The model's only Si atom bonded to three Si and one O in the Si0.5Ge0.5 in a stack of SiO$_{2}$ on unstrained Si$_{0.5}$Ge$_{0.5}$(001) was studied in PBEsol on HSE06 geometries (remark: atoms' shifts narrowly missed their lab check; one small model of the interface; the alloy is an ordered stand-in; the frozen core made Si's shifts 12% too large in test molecules), where its initial-state Si 2p binding-energy shift (relative to the mean line inside the Si0.5Ge0.5) equals 0.29 eV.

Within PBEsol on HSE06 geometries, the model's only Si atom bonded to two Ge, one H and one O in the Si0.75Ge0.25 in a stack of HfO$_{2}$/SiO$_{2}$ on strained Si$_{0.75}$Ge$_{0.25}$(001) with the in-plane lattice constant of Si (remark: atoms' shifts narrowly missed their lab check; one small model of the interface; the alloy is an ordered stand-in; the frozen core made Si's shifts 12% too large in test molecules) is found to have an initial-state Si 2p binding-energy shift (relative to the mean line inside the Si0.75Ge0.25) of 0.40 eV.

The model's only Si atom bonded to two Ge, one O and one Si in the Si0.75Ge0.25 in a stack of SiO$_{2}$ on unstrained Si$_{0.75}$Ge$_{0.25}$(001) was studied in PBEsol on HSE06 geometries (remark: atoms' shifts narrowly missed their lab check; one small model of the interface; the alloy is an ordered stand-in; the frozen core made Si's shifts 12% too large in test molecules), where its initial-state Si 2p binding-energy shift (relative to the mean line inside the Si0.75Ge0.25) equals 0.60 eV.